Calculated properties

Calculations on Ga4AlBN4Sb2 (space group Cm) with vdW-DF3-opt1 yield a theoretical band gap of 0.00 eV.